Simulation summary

r²SCAN+rVV10 predicts that amorphous Si61Y39 oxynitride with 27% N (remark: a learned potential made the glass; this method failed its lab check; its conductivities tend to be low) has an Allen–Feldman (AF) thermal conductivity at room temperature of 0.778 W/m-K and a thermal diffusivity (300 K) of 0.374 mm²/s.